[a mean-field microkinetic model on r2SCAN+rVV10//rev-vdW-DF2 (worse than guessing on published processes)] IrCl(CO)3/Si2H6 thermal ALD process for Ir on Ir(111), doses: 10 Pa for 2 s then 100 Pa for 10 s, with 5 s purges (remark: this model missed its lab check; the model has no sink for the precursor's carbon, so any that stays limits growth; some by-products' volatility is assumed; unlimited, CVD-like growth from an endless supply of gas): net Ir gain per ALD cycle at a substrate temperature of 300 °C = 56 atoms/nm², net Ir gain per ALD cycle at a substrate temperature of 400 °C = 240 atoms/nm²